Relaxed structures from a DFT study of interstitial H near the interface of SiO2 on Si(111)

They can include metastable forms and reference structures, such as a clean host or a free molecule. Learned potentials proposed many of the starting structures, and made any amorphous part.

A periodic cell (H7O85Si182, net moment 1 μB), relaxed in r2SCAN:
274
Lattice="11.5491 0 0 0 13.3358 0 -0.2515 0.7446 30.4363" pbc="T T T"
Si 7.574 0.179 0.635
Si 9.511 3.611 0.573
Si 9.568 10.247 0.645
Si 11.415 0.274 0.675
Si 1.935 3.44 0.722
Si 0.009 6.872 0.677
Si 3.711 6.928 0.663
Si 1.833 10.266 0.695
Si 5.584 10.303 0.671
Si 3.754 0.375 0.755
Si 5.652 3.582 0.795
Si 7.596 6.832 0.827
Si 7.574 9.149 1.328
Si 7.617 2.441 1.388
Si 11.438 2.496 1.429
Si 11.474 9.113 1.446
Si 1.824 12.509 1.416
Si 1.875 5.707 1.454
Si 5.62 5.81 1.531
Si 9.591 5.797 1.475
Si 3.726 9.133 1.497
Si 5.641 12.498 1.486
Si 9.517 12.459 1.452
Si 3.799 2.484 1.732
Si 7.605 9.146 3.735
Si 7.628 2.457 3.777
Si 11.459 2.483 3.808
Si 1.86 5.766 3.825
Si 9.575 5.796 3.83
Si 3.758 9.137 3.845
Si 11.465 9.125 3.806
Si 1.833 12.489 3.793
Si 5.672 12.483 3.842
Si 9.532 12.47 3.81
Si 5.662 5.814 3.873
Si 3.779 2.476 4.024
Si 1.812 1.353 4.649
Si 9.541 1.357 4.6
Si 7.621 4.69 4.576
Si 11.479 4.687 4.636
Si 1.835 8.004 4.597
Si 5.698 8.047 4.613
Si 9.524 8.034 4.584
Si 3.743 11.37 4.617
Si 7.606 11.352 4.588
Si 11.462 11.358 4.584
Si 5.727 1.351 4.665
Si 3.764 4.71 4.708
Si 7.632 4.701 6.943
Si 11.467 11.364 6.948
Si 1.829 1.354 7.01
Si 5.722 1.353 7.012
Si 9.547 1.36 6.966
Si 3.776 4.708 7.039
Si 11.484 4.697 6.988
Si 1.85 8.021 6.955
Si 5.707 8.046 6.975
Si 9.543 8.036 6.961
Si 3.762 11.372 6.981
Si 7.624 11.356 6.955
Si 9.547 3.587 7.743
Si 1.831 10.245 7.741
Si 7.637 0.232 7.774
Si 11.453 0.236 7.78
Si 3.773 0.257 7.786
Si 1.846 3.583 7.79
Si 5.72 3.589 7.76
Si 3.778 6.937 7.773
Si 7.622 6.921 7.762
Si 11.476 6.926 7.757
Si 5.695 10.268 7.764
Si 9.55 10.257 7.761
Si 1.86 3.592 10.141
Si 5.737 3.592 10.107
Si 9.559 3.595 10.096
Si -0.049 6.932 10.121
Si 3.79 6.932 10.125
Si 7.631 6.929 10.132
Si 1.834 10.245 10.098
Si 5.705 10.272 10.125
Si 9.562 10.267 10.132
Si 7.637 13.573 10.131
Si 11.46 13.575 10.141
Si 3.783 0.263 10.157
Si -0.082 2.476 10.887
Si 3.808 2.513 10.904
Si 7.653 2.463 10.892
Si 1.876 5.815 10.93
Si 5.701 5.802 10.917
Si 9.574 5.823 10.88
Si -0.079 9.142 10.947
Si 3.766 9.161 10.879
Si 7.635 9.164 10.906
Si 1.845 12.457 10.897
Si 5.709 12.483 10.95
Si 9.539 12.478 10.974
Si -0.067 2.479 13.233
Si 7.677 2.465 13.243
Si 9.606 5.83 13.227
Si 3.761 9.165 13.221
Si 1.847 12.445 13.249
Si 3.833 2.545 13.258
Si 1.904 5.816 13.302
Si 5.707 5.795 13.281
Si -0.082 9.137 13.329
Si 7.646 9.174 13.267
Si 5.712 12.49 13.325
Si 9.526 12.495 13.355
Si 1.901 1.372 13.867
Si 7.691 4.7 13.942
Si 5.695 8.054 13.927
Si -0.034 4.695 14.023
Si 5.734 1.411 14.051
Si 9.585 1.401 14.142
Si 1.876 8.038 14.081
Si 9.522 8.017 14.108
Si -0.099 11.371 14.096
Si 3.774 11.358 14.07
Si 3.798 4.727 14.225
Si 7.608 11.36 14.185
Si 1.95 1.354 16.155
Si 5.685 8.069 16.235
Si 7.749 4.685 16.258
Si 5.744 1.434 16.402
Si 0.023 4.703 16.375
Si 3.751 11.348 16.434
Si 9.619 1.446 16.547
Si 1.893 8.043 16.451
Si 9.487 7.961 16.499
Si 11.404 11.37 16.461
Si 7.587 11.347 16.601
Si 3.829 4.739 16.695
Si 7.451 6.836 17.105
Si -0.048 6.917 17.074
Si 0.071 13.639 17.082
Si 3.823 13.6 17.065
Si 1.855 3.46 17.187
Si 5.889 3.666 17.214
Si 1.774 10.267 17.181
Si 7.634 13.653 17.194
Si 9.667 3.728 17.304
Si 3.873 7.071 17.339
Si 5.611 10.173 17.271
Si 9.514 10.161 17.307
H 3.768 13.65 18.545
O 6.871 6.576 18.649
O 0.506 0.474 18.673
O 7.441 0.516 18.822
O 1.53 3.005 18.761
O 6.362 3.923 18.794
O 1.607 10.232 18.814
O 9.838 4.035 18.932
O 4.149 7.497 18.936
O 5.387 9.851 18.895
O 9.545 9.889 18.944
Si 1.167 1.647 19.573
Si 6.681 5.287 19.637
H 1.62 5.846 19.891
Si 4.653 8.755 19.865
O 8.025 11.652 20.087
Si 8.039 13.258 20.184
O 2.491 1.06 20.285
Si 9.67 4.867 20.328
Si 1.748 9.575 20.276
O 8.099 5.253 20.413
O 0.859 8.216 20.382
Si 8.964 10.37 20.372
O 9.533 13.803 20.407
O 10.734 6.112 20.463
O 5.389 5.403 20.622
O 3.313 9.32 20.571
O 0.094 1.956 20.739
Si 0.72 6.633 20.747
O 5.646 8.453 21.128
O 8.085 9.255 21.137
O 1.256 10.667 21.349
O 10.177 10.744 21.342
O 7.171 13.729 21.425
Si 10.662 0.892 21.472
O 4.74 1.355 21.515
O 9.902 3.972 21.63
Si 3.145 1.432 21.703
O -0.05 12.922 21.888
Si -0.045 11.318 22.029
O 2.694 2.932 22.132
Si 6.773 9.156 22.082
Si 5.164 5.536 22.222
O 1.209 6.454 22.305
Si 5.995 0.85 22.385
O 3.847 6.432 22.607
H 10.04 8.129 22.636
O 6.298 10.616 22.6
O 6.593 6.126 22.671
O 10.071 1.671 22.77
O 2.644 13.756 22.871
Si 10.39 3.258 22.974
O 5.084 4.125 23.014
O 0.4 3.457 23.223
H 10.473 8.035 23.232
O 6.559 2.011 23.337
O 5.529 12.972 23.316
Si 2.411 6.276 23.391
Si 1.962 3.372 23.518
O 7.125 8.406 23.495
O -0.056 10.928 23.582
Si 6.004 11.552 23.882
O 2.438 4.802 24.032
Si 7.009 6.88 24.021
Si 5.942 3.282 24.093
O 9.694 3.911 24.262
Si 2.241 0.698 24.423
O 8.401 6.285 24.629
O 2.312 2.292 24.666
O 2.138 7.211 24.695
O 0.711 13.616 24.667
O 7.179 4.05 24.756
O 4.779 11.029 24.792
O 7.304 11.733 24.843
O 2.25 10.868 24.947
H 9.816 13.079 24.87
O 5.763 6.598 25.043
Si 0.658 10.623 24.986
Si 8.597 4.726 25.092
O 4.97 2.86 25.312
O 0.454 9.074 25.312
O 3.266 13.233 25.38
Si 3.506 11.642 25.581
Si 11.063 13.091 25.628
Si 1.377 7.918 25.943
O -0.009 11.599 26.09
Si 7.521 11.946 26.436
Si 5.707 6.23 26.627
O 8.974 4.642 26.66
O 7.526 13.512 26.83
O 10.884 0.695 26.917
Si 5.065 3.226 26.887
O 0.303 7.099 26.872
O 8.92 11.254 26.87
O 5.803 4.666 27.011
O 2.465 8.5 27.002
O 6.998 7.019 27.148
O 6.339 11.23 27.244
O 3.727 11.412 27.17
O 4.322 6.717 27.266
O 3.614 3.301 27.568
O 5.889 2.079 27.656
O 10.889 3.188 27.82
O 10.62 9.345 27.79
Si 7.273 1.315 27.948
O 1.524 1.785 27.89
O 8.456 2.385 27.863
Si 9.361 3.708 27.922
Si 3.704 8.04 27.936
O 4.851 9.175 27.942
Si -0.076 1.689 28.028
O 9.447 7.024 28.039
Si 10.893 7.748 28.019
Si 4.991 10.782 27.971
Si 9.297 10.245 28.074
Si 7.955 7.6 28.275
O 8.054 9.213 28.253
Si 2.663 2.623 28.671
O 9.167 4.445 29.353
O 9.454 11.1 29.434
O 7.242 14.024 29.435
O 11.061 1.082 29.468
O 0.001 7.545 29.479
O 3.28 7.718 29.456
O 5.047 11.277 29.497
O 3.481 1.556 29.589
O 1.969 3.803 29.562
H 1.608 10.972 29.638
H 5.245 4.324 29.748
O 7.279 7.18 29.664

A periodic cell (H7O85Si182, charge -1), relaxed in r2SCAN:
274
Lattice="11.5491 0 0 0 13.3358 0 -0.2515 0.7446 30.4363" pbc="T T T"
Si 7.577 0.179 0.631
Si 9.52 3.609 0.573
Si 9.575 10.247 0.642
Si 11.42 0.273 0.672
Si 1.942 3.439 0.724
Si 0.016 6.872 0.679
Si 3.721 6.926 0.669
Si 1.841 10.264 0.694
Si 5.591 10.305 0.67
Si 3.761 0.374 0.756
Si 5.659 3.582 0.795
Si 7.604 6.831 0.828
Si 7.581 9.149 1.327
Si 7.625 2.44 1.387
Si 11.445 2.494 1.431
Si 11.48 9.113 1.446
Si 1.83 12.509 1.414
Si 9.521 12.459 1.449
Si 1.882 5.706 1.458
Si 5.63 5.809 1.536
Si 9.599 5.795 1.477
Si 3.735 9.133 1.498
Si 5.647 12.498 1.49
Si 3.806 2.484 1.733
Si 7.613 9.146 3.735
Si 7.636 2.456 3.778
Si 11.466 2.482 3.811
Si 1.867 5.765 3.828
Si 9.583 5.795 3.832
Si 3.767 9.137 3.846
Si 11.472 9.125 3.807
Si 1.84 12.488 3.792
Si 5.68 12.483 3.845
Si 9.539 12.47 3.807
Si 5.671 5.812 3.877
Si 3.787 2.475 4.026
Si 9.548 1.356 4.603
Si 7.63 4.688 4.58
Si 11.486 4.685 4.64
Si 1.843 8.004 4.599
Si 5.706 8.046 4.616
Si 9.532 8.034 4.586
Si 3.75 11.37 4.62
Si 7.614 11.352 4.589
Si 11.469 11.358 4.584
Si 1.82 1.352 4.652
Si 5.735 1.351 4.669
Si 3.772 4.71 4.712
Si 7.641 4.7 6.947
Si 11.475 11.363 6.947
Si 1.837 1.353 7.012
Si 5.731 1.353 7.016
Si 9.556 1.359 6.969
Si -0.057 4.696 6.992
Si 3.784 4.708 7.043
Si 1.858 8.021 6.958
Si 5.716 8.046 6.977
Si 9.551 8.035 6.963
Si 3.769 11.372 6.982
Si 7.634 11.356 6.956
Si 9.555 3.586 7.749
Si 1.839 10.245 7.745
Si 7.646 0.232 7.78
Si 11.461 0.234 7.783
Si 3.781 0.256 7.791
Si 1.855 3.582 7.794
Si 5.729 3.588 7.765
Si -0.065 6.926 7.761
Si 3.787 6.937 7.778
Si 7.63 6.92 7.766
Si 5.704 10.269 7.763
Si 9.558 10.257 7.764
Si 1.868 3.592 10.145
Si 5.746 3.592 10.113
Si 9.569 3.596 10.102
Si -0.04 6.932 10.125
Si 3.798 6.932 10.13
Si 7.641 6.928 10.136
Si 1.842 10.243 10.102
Si 5.715 10.272 10.122
Si 9.572 10.266 10.135
Si -0.079 13.575 10.144
Si 7.647 13.572 10.138
Si 3.791 0.262 10.162
Si -0.072 2.473 10.893
Si 3.816 2.512 10.91
Si 7.662 2.463 10.898
Si 1.884 5.814 10.936
Si 5.71 5.802 10.923
Si 9.583 5.823 10.887
Si 3.778 9.163 10.88
Si 7.643 9.165 10.909
Si 1.853 12.455 10.902
Si -0.071 9.141 10.955
Si 5.716 12.481 10.954
Si 9.549 12.476 10.98
Si -0.057 2.491 13.238
Si 9.623 5.835 13.232
Si 3.765 9.159 13.221
Si 3.841 2.545 13.265
Si 7.688 2.468 13.25
Si 1.903 5.819 13.305
Si 5.717 5.796 13.288
Si -0.073 9.126 13.335
Si 7.665 9.164 13.268
Si 1.855 12.444 13.256
Si 5.719 12.487 13.329
Si 9.539 12.494 13.362
Si 1.906 1.372 13.868
Si 7.706 4.704 13.946
Si 5.706 8.058 13.924
Si 5.744 1.409 14.053
Si 9.598 1.403 14.143
Si -0.027 4.697 14.054
Si 1.887 8.037 14.097
Si 9.532 8.014 14.134
Si -0.089 11.363 14.103
Si 3.781 11.351 14.073
Si 3.801 4.731 14.225
Si 7.618 11.354 14.179
Si 1.954 1.368 16.158
Si 5.698 8.061 16.232
Si 7.769 4.692 16.263
Si 5.756 1.432 16.406
Si 0.036 4.819 16.397
Si 3.744 11.334 16.438
Si 9.636 1.465 16.548
Si 9.594 7.904 16.516
Si 1.815 7.981 16.454
Si -0.133 11.36 16.471
Si 7.605 11.338 16.591
Si 3.831 4.743 16.694
Si 7.495 6.858 17.093
Si 0.079 13.636 17.075
Si 3.826 13.595 17.054
Si 1.829 3.489 17.17
Si 5.897 3.675 17.2
Si 1.775 10.211 17.17
Si 7.657 13.649 17.181
Si 9.709 3.759 17.301
Si 3.854 7.086 17.31
Si 9.524 10.123 17.282
Si 5.621 10.171 17.255
Si -0.023 6.91 17.447
H 3.776 13.646 18.534
O 6.891 6.588 18.637
O 0.505 0.482 18.672
O 7.47 0.503 18.814
O 1.52 3.02 18.751
O 6.363 3.934 18.786
O 1.609 10.17 18.809
O 9.85 4.045 18.943
O 4.152 7.501 18.916
O 5.405 9.85 18.886
O 9.535 9.893 18.931
Si 1.168 1.662 19.56
Si 6.69 5.302 19.619
Si 4.666 8.749 19.845
H 1.641 5.821 19.985
O 8.042 11.655 20.122
Si 8.056 13.262 20.185
O 2.5 1.081 20.272
Si 9.664 4.853 20.349
Si 1.766 9.555 20.284
O 8.098 5.261 20.415
Si 8.982 10.366 20.364
O 9.545 13.811 20.428
O 0.871 8.217 20.488
O 5.396 5.419 20.611
O 10.73 6.071 20.603
O 3.337 9.314 20.572
O 0.112 1.956 20.749
Si 0.718 6.622 20.794
O 5.665 8.443 21.112
O 8.107 9.254 21.144
O 1.298 10.686 21.336
O 10.211 10.726 21.323
O 7.174 13.752 21.413
Si 10.686 0.887 21.48
O 4.741 1.369 21.519
O 9.827 3.898 21.629
Si 3.145 1.446 21.693
O -0.029 12.912 21.885
Si -0.016 11.307 22.01
O 2.693 2.94 22.137
Si 6.785 9.146 22.069
Si 5.174 5.534 22.208
Si 5.997 0.851 22.377
O 1.211 6.457 22.366
O 3.863 6.426 22.621
O 6.302 10.601 22.599
O 6.604 6.112 22.672
H 10.023 8.159 22.679
O 10.125 1.646 22.806
O 2.645 13.764 22.859
Si 10.387 3.247 22.972
O 5.097 4.114 22.992
O 0.395 3.515 23.199
H 10.468 8.033 23.26
O 5.532 12.961 23.294
O 6.557 1.994 23.355
Si 2.43 6.271 23.413
Si 1.952 3.385 23.514
O 7.135 8.397 23.487
O -0.034 10.912 23.566
Si 6.009 11.546 23.871
Si 7.018 6.873 24.013
Si 5.94 3.28 24.084
O 2.462 4.794 24.055
O 9.694 3.887 24.273
Si 2.234 0.697 24.408
O 8.406 6.273 24.629
O 2.271 2.29 24.66
O 2.186 7.201 24.733
O 0.713 13.589 24.659
O 7.176 4.042 24.761
O 4.787 11.035 24.792
O 7.307 11.735 24.838
H 9.813 13.068 24.873
O 5.773 6.6 25.042
Si 0.668 10.611 24.974
O 2.259 10.866 24.953
Si 8.597 4.714 25.09
O 4.954 2.875 25.303
O 0.473 9.062 25.306
O 3.267 13.24 25.367
Si 3.512 11.65 25.576
Si 11.065 13.073 25.621
Si 1.395 7.915 25.953
O -0.013 11.578 26.079
Si 7.525 11.945 26.429
Si 5.712 6.234 26.622
O 8.971 4.636 26.661
O 7.531 13.511 26.828
O 10.898 0.678 26.914
Si 5.062 3.231 26.877
O 0.314 7.097 26.878
O 8.923 11.251 26.866
O 5.8 4.671 27.012
O 2.464 8.512 27.025
O 7.005 7.018 27.15
O 6.347 11.23 27.243
O 3.737 11.427 27.168
O 4.33 6.73 27.262
O 5.894 2.081 27.636
O 3.616 3.301 27.569
O 10.893 3.177 27.806
O 10.625 9.343 27.786
Si 7.273 1.315 27.943
O 1.531 1.779 27.893
O 8.461 2.379 27.871
Si 9.367 3.702 27.919
Si 3.711 8.046 27.943
Si -0.069 1.679 28.022
O 9.456 7.022 28.039
Si 10.901 7.747 28.02
O 4.853 9.185 27.95
Si 4.995 10.793 27.971
Si 9.303 10.244 28.07
Si 7.963 7.598 28.275
O 8.061 9.211 28.251
Si 2.668 2.621 28.672
O 9.184 4.441 29.351
O 9.461 11.099 29.43
O 7.23 14.025 29.431
O 11.063 1.08 29.464
O 0.007 7.547 29.48
O 3.296 7.712 29.462
O 5.053 11.29 29.496
O 3.49 1.555 29.588
O 1.973 3.8 29.563
H 1.615 10.97 29.637
H 5.252 4.326 29.748
O 7.288 7.178 29.664

A periodic cell (H7O85Si182, charge -1), relaxed in r2SCAN:
274
Lattice="11.5491 0 0 0 13.3358 0 -0.2515 0.7446 30.4363" pbc="T T T"
Si 7.577 0.179 0.631
Si 9.52 3.609 0.573
Si 9.575 10.247 0.642
Si 11.42 0.273 0.672
Si 1.942 3.439 0.723
Si 0.016 6.872 0.679
Si 3.721 6.926 0.669
Si 1.841 10.265 0.694
Si 5.591 10.305 0.67
Si 3.761 0.374 0.756
Si 5.659 3.582 0.795
Si 7.604 6.831 0.828
Si 7.581 9.149 1.327
Si 7.625 2.44 1.388
Si 11.445 2.494 1.431
Si 11.48 9.113 1.446
Si 1.83 12.509 1.414
Si 9.521 12.459 1.449
Si 1.882 5.706 1.458
Si 5.63 5.809 1.536
Si 9.599 5.795 1.477
Si 3.735 9.133 1.498
Si 5.647 12.498 1.49
Si 3.806 2.484 1.733
Si 7.613 9.146 3.735
Si 7.635 2.457 3.778
Si 11.466 2.482 3.81
Si 1.867 5.765 3.828
Si 9.582 5.795 3.832
Si 3.766 9.137 3.846
Si 11.472 9.125 3.807
Si 1.84 12.488 3.792
Si 5.68 12.483 3.845
Si 9.539 12.47 3.807
Si 5.671 5.812 3.877
Si 3.787 2.475 4.026
Si 9.548 1.356 4.603
Si 7.63 4.689 4.58
Si 11.486 4.685 4.64
Si 1.843 8.004 4.6
Si 5.706 8.046 4.616
Si 9.532 8.034 4.586
Si 3.75 11.37 4.62
Si 7.614 11.352 4.589
Si 11.469 11.358 4.584
Si 1.82 1.352 4.652
Si 5.735 1.351 4.669
Si 3.772 4.709 4.712
Si 7.64 4.7 6.947
Si 11.475 11.363 6.947
Si 1.837 1.353 7.012
Si 5.73 1.353 7.016
Si 9.556 1.359 6.969
Si -0.057 4.696 6.992
Si 3.784 4.708 7.043
Si 1.858 8.021 6.958
Si 5.716 8.046 6.977
Si 9.551 8.035 6.963
Si 3.769 11.372 6.982
Si 7.634 11.356 6.956
Si 9.555 3.586 7.749
Si 1.839 10.245 7.745
Si 7.646 0.232 7.78
Si 11.461 0.234 7.783
Si 3.781 0.256 7.791
Si 1.855 3.582 7.794
Si 5.728 3.588 7.765
Si 3.787 6.937 7.778
Si 7.63 6.92 7.766
Si 11.484 6.926 7.761
Si 5.704 10.269 7.763
Si 9.558 10.257 7.764
Si 1.868 3.592 10.145
Si 5.745 3.592 10.114
Si 9.568 3.595 10.102
Si -0.04 6.932 10.125
Si 3.797 6.932 10.13
Si 7.641 6.928 10.136
Si 1.841 10.243 10.102
Si 5.714 10.272 10.122
Si 9.572 10.265 10.135
Si -0.08 13.575 10.144
Si 7.646 13.572 10.138
Si 3.79 0.262 10.162
Si -0.073 2.473 10.893
Si 3.816 2.511 10.91
Si 7.662 2.463 10.898
Si 1.884 5.814 10.936
Si 5.71 5.802 10.923
Si 9.583 5.823 10.887
Si 3.777 9.163 10.88
Si 7.642 9.165 10.909
Si 1.853 12.455 10.902
Si -0.071 9.141 10.955
Si 5.716 12.481 10.954
Si 9.549 12.476 10.98
Si -0.057 2.49 13.238
Si 9.623 5.834 13.232
Si 3.764 9.159 13.221
Si 3.841 2.545 13.265
Si 7.687 2.468 13.25
Si 1.902 5.819 13.305
Si 5.716 5.796 13.288
Si -0.073 9.126 13.335
Si 7.665 9.164 13.268
Si 1.854 12.443 13.256
Si 5.719 12.487 13.33
Si 9.539 12.494 13.362
Si 1.906 1.372 13.869
Si 7.706 4.704 13.947
Si 5.705 8.058 13.924
Si 5.743 1.409 14.053
Si 9.598 1.403 14.143
Si -0.028 4.697 14.054
Si 1.887 8.037 14.098
Si 9.532 8.014 14.134
Si -0.089 11.363 14.103
Si 3.781 11.351 14.073
Si 3.801 4.731 14.225
Si 7.618 11.354 14.179
Si 1.954 1.368 16.158
Si 5.697 8.061 16.232
Si 7.768 4.692 16.263
Si 5.756 1.433 16.406
Si 0.035 4.819 16.397
Si 3.743 11.334 16.438
Si 9.636 1.465 16.548
Si 9.593 7.904 16.515
Si 1.815 7.981 16.454
Si -0.133 11.36 16.471
Si 7.605 11.338 16.592
Si 3.83 4.743 16.695
Si 7.495 6.859 17.093
Si 0.079 13.636 17.075
Si 3.826 13.595 17.054
Si 1.828 3.489 17.17
Si 5.897 3.676 17.2
Si 1.774 10.211 17.17
Si 7.656 13.65 17.181
Si 9.709 3.759 17.301
Si 3.854 7.087 17.31
Si 9.524 10.123 17.282
Si 5.62 10.171 17.255
Si -0.024 6.91 17.447
H 3.775 13.646 18.534
O 6.891 6.589 18.637
O 0.505 0.483 18.672
O 7.47 0.504 18.815
O 1.52 3.02 18.751
O 6.363 3.935 18.787
O 1.608 10.17 18.809
O 9.85 4.044 18.943
O 4.153 7.501 18.916
O 5.406 9.85 18.886
O 9.535 9.891 18.931
Si 1.168 1.662 19.561
Si 6.691 5.302 19.619
Si 4.667 8.75 19.845
H 1.641 5.822 19.983
O 8.044 11.656 20.12
Si 8.056 13.262 20.185
O 2.501 1.082 20.273
Si 9.665 4.853 20.349
Si 1.766 9.555 20.285
O 8.098 5.261 20.415
Si 8.983 10.365 20.364
O 9.543 13.813 20.43
O 0.871 8.217 20.489
O 5.397 5.42 20.611
O 10.731 6.071 20.602
O 3.337 9.315 20.571
O 0.112 1.957 20.75
Si 0.719 6.622 20.794
O 5.665 8.444 21.112
O 8.106 9.256 21.145
O 1.298 10.687 21.336
O 10.212 10.725 21.323
O 7.172 13.748 21.414
Si 10.686 0.888 21.481
O 4.741 1.369 21.52
O 9.828 3.898 21.629
Si 3.145 1.445 21.694
O -0.03 12.912 21.885
Si -0.016 11.308 22.01
O 2.694 2.94 22.138
Si 6.785 9.147 22.069
Si 5.175 5.535 22.208
Si 5.997 0.851 22.378
O 1.212 6.455 22.365
O 3.863 6.426 22.621
O 6.3 10.602 22.6
O 6.604 6.113 22.672
H 10.034 8.16 22.681
O 10.126 1.647 22.807
O 2.645 13.764 22.86
Si 10.388 3.248 22.973
O 5.098 4.115 22.992
O 0.396 3.516 23.199
H 10.453 8.03 23.279
O 5.532 12.963 23.297
O 6.558 1.995 23.354
Si 2.43 6.271 23.413
Si 1.953 3.385 23.514
O 7.134 8.399 23.488
O -0.035 10.912 23.566
Si 6.008 11.547 23.871
Si 7.018 6.874 24.014
Si 5.941 3.28 24.084
O 2.464 4.794 24.056
O 9.695 3.889 24.273
Si 2.233 0.697 24.409
O 8.406 6.274 24.63
O 2.271 2.29 24.66
O 2.185 7.202 24.733
O 0.712 13.589 24.659
O 7.176 4.042 24.761
O 4.786 11.035 24.793
O 7.307 11.734 24.838
H 9.812 13.068 24.873
O 5.773 6.601 25.042
Si 0.668 10.611 24.974
O 2.258 10.866 24.953
Si 8.598 4.715 25.09
O 4.956 2.875 25.302
O 0.472 9.062 25.307
O 3.267 13.24 25.368
Si 3.511 11.65 25.576
Si 11.064 13.073 25.621
Si 1.395 7.914 25.953
O -0.014 11.578 26.079
Si 7.525 11.946 26.43
Si 5.712 6.234 26.622
O 8.971 4.636 26.662
O 7.532 13.511 26.828
O 10.898 0.678 26.914
Si 5.062 3.231 26.876
O 0.314 7.096 26.878
O 8.922 11.251 26.866
O 5.799 4.67 27.012
O 2.464 8.512 27.025
O 7.004 7.017 27.151
O 6.346 11.23 27.244
O 3.736 11.427 27.168
O 4.329 6.73 27.262
O 5.893 2.081 27.637
O 3.616 3.3 27.567
O 10.893 3.177 27.807
O 10.625 9.343 27.787
Si 7.272 1.315 27.943
O 1.53 1.779 27.893
O 8.461 2.379 27.871
Si 9.367 3.702 27.92
Si 3.711 8.046 27.943
O 4.853 9.185 27.95
Si -0.07 1.679 28.023
O 9.455 7.022 28.039
Si 10.901 7.747 28.02
Si 4.995 10.793 27.971
Si 9.303 10.244 28.07
Si 7.962 7.598 28.275
O 8.061 9.21 28.252
Si 2.668 2.621 28.671
O 9.183 4.441 29.351
O 9.461 11.099 29.43
O 7.23 14.025 29.431
O 11.063 1.079 29.464
O 0.007 7.547 29.48
O 3.296 7.712 29.462
O 5.053 11.289 29.496
O 3.49 1.555 29.588
O 1.973 3.801 29.562
H 1.615 10.97 29.637
H 5.252 4.326 29.748
O 7.288 7.178 29.665
